First-principles data

We ran r²SCAN on LiBaO (P4/nmm) and found that its ρ is 4.11 g cm⁻³, its formation energy with respect to competing phases is 81 meV atom⁻¹, its E_coh is 3.99 eV per atom and its N(E_F) is 0.22 per eV per atom.
We ran r²SCAN+U on Ni4CoO8 (R-3m) and found that its ρ is 5.17 g cm⁻³ and its formation energy with respect to competing phases is 101 meV atom⁻¹.
We ran r²SCAN+rVV10 on HOF (P212121) and found that its ρ is 2.23 g cm⁻³, its formation energy with respect to competing phases is 666 meV atom⁻¹ and its E_coh is 2.47 eV per atom.
When Hg2In4Pb3 (P-3m1) is calculated with r²SCAN, the ρ is 9.79 g cm⁻³, the formation energy with respect to competing phases is 16 meV atom⁻¹, the E_coh is 2.10 eV per atom and the N(E_F) is 0.41 per eV per atom.
When Al3Si2 (Pmma) is calculated with PBEsol, the ρ is 2.55 g cm⁻³, the formation energy with respect to competing phases is 76 meV atom⁻¹ and the N(E_F) is 0.31 per eV per atom.
When Li2BaS2 (I4/mmm) is calculated with r²SCAN+rVV10, the ρ is 3.57 g cm⁻³, the formation energy with respect to competing phases is 14 meV atom⁻¹ and the E_coh is 4.20 eV per atom.
Experimentally, NaSbO3 (R-3) has a density of 4.95 g/cm³ (brizziite, calculated from X-ray cell). When brizziite (sodium metaantimonate) is calculated with r²SCAN, the ρ is 4.95 g cm⁻³ and the E_coh is 4.19 eV per atom.
We ran r²SCAN on SrCaGa4I8 (I-4) and found that its ρ is 4.53 g cm⁻³, its formation energy with respect to competing phases is 126 meV atom⁻¹ and its E_coh is 2.75 eV per atom.
We ran r²SCAN on Fe2Zn (I4/mmm) and found that its ρ is 7.93 g cm⁻³, its E_coh is 3.55 eV per atom and its N(E_F) is 0.60 per eV per atom.
When NdAsSe (Pnma) is calculated with r²SCAN+rVV10, the ρ is 6.86 g cm⁻³ and the formation energy with respect to competing phases is 26 meV atom⁻¹.
We ran r²SCAN+U on Cu5ZnO8 (I-4m2) and found that its ρ is 6.05 g cm⁻³ and its formation energy with respect to competing phases is 78 meV atom⁻¹.
When Ni2Be3Ge (P-3m1) is calculated with r²SCAN, the ρ is 6.14 g cm⁻³, the formation energy with respect to competing phases is 149 meV atom⁻¹, the E_coh is 4.28 eV per atom and the N(E_F) is 0.25 per eV per atom.
When Be3SiAs2Se2 (Pmc21) is calculated with r²SCAN, the ρ is 4.16 g cm⁻³, the formation energy with respect to competing phases is 19 meV atom⁻¹ and the E_coh is 3.96 eV per atom.
We ran r²SCAN+U on nickel(II) dichromate (P21) and found that its ρ is 3.05 g cm⁻³ and its formation energy with respect to competing phases is 33 meV atom⁻¹.
We ran r²SCAN+rVV10 on ordered In0.25Al0.75As (I-42m) and found that its ρ is 4.30 g cm⁻³, its formation energy with respect to competing phases is 3 meV atom⁻¹ and its E_coh is 3.81 eV per atom.
We ran r²SCAN+rVV10 on K2ZnMo2O8 (P-4) and found that its ρ is 3.36 g cm⁻³, its formation energy with respect to competing phases is 65 meV atom⁻¹ and its E_coh is 5.07 eV per atom.
When RuSe2 (Pa-3) is measured, the density is 8.25 g/cm³ (pyrite) and the cohesive energy is 4.59 eV per atom (heats of formation). When RuSe2 (Pa-3) is calculated with r²SCAN, the ρ is 8.08 g cm⁻³, the formation energy with respect to competing phases is -186 meV atom⁻¹ and the E_coh is 4.31 eV per atom.
When TaMoCN (P3m1) is calculated with r²SCAN, the ρ is 11.85 g cm⁻³, the formation energy with respect to competing phases is 81 meV atom⁻¹, the E_coh is 7.18 eV per atom and the N(E_F) is 0.11 per eV per atom.
We ran r²SCAN on LuNiSi (Pnma) and found that its ρ is 9.11 g cm⁻³, its formation energy with respect to competing phases is -36 meV atom⁻¹, its E_coh is 5.42 eV per atom and its N(E_F) is 0.46 per eV per atom.
When Ti3Ag7C2 (P-3m1) is calculated with r²SCAN, the ρ is 8.35 g cm⁻³, the formation energy with respect to competing phases is 26 meV atom⁻¹, the E_coh is 4.46 eV per atom and the N(E_F) is 0.30 per eV per atom.
In the lab, GeO2 (phase not stated) shows a cohesive energy of 5.01 eV per atom (heats of formation). In the lab, GeO2 (tetragonal, P42/mnm) shows a density of 6.239 g/cm³ (298 K). We ran r²SCAN on germanium(IV) oxide (I-42d) and found that its ρ is 3.62 g cm⁻³, its formation energy with respect to competing phases is 73 meV atom⁻¹ and its E_coh is 4.93 eV per atom.
When ordered Mg0.5Cd0.5P2 (Pc) is calculated with r²SCAN+rVV10, the ρ is 3.14 g cm⁻³, the formation energy with respect to competing phases is 38 meV atom⁻¹ and the E_coh is 3.21 eV per atom.
When Zn4Ga5Al3O16 (Pmma) is calculated with r²SCAN, the ρ is 5.61 g cm⁻³, the formation energy with respect to competing phases is 5 meV atom⁻¹ and the E_coh is 5.04 eV per atom.
We ran r²SCAN on TiMoSi4 (P4/mmm) and found that its ρ is 5.19 g cm⁻³, its formation energy with respect to competing phases is 102 meV atom⁻¹, its E_coh is 5.24 eV per atom and its N(E_F) is 0.29 per eV per atom.